Simulation summary

r2SCAN run on Ag2 Cd1 Ge1 Se1 Te3 [Cm, #8], ordered Cm structure with 50% unlike-atom pairs finished: cell volume per atom = 30.7 A^3/atom
HSE06 run on Co1 Ge1 La1 [P4/nmm, #129], AFM stacking of FM (100) layers finished: density of states within about 0.4 eV of the Fermi energy = 0.480 states/eV per atom, largest atomic spin magnetic moment = 1.752 Bohr magnetons